## O/4H-SiC(11-20) at 22.4 O per nm², starting from the bare surface, A = 1.07 nm² per surface cell
r2SCAN+rVV10 results
remark: a lower structure may exist; a rebuilt layer, which a real surface needn't reach
number of broken back bonds in the cell: 26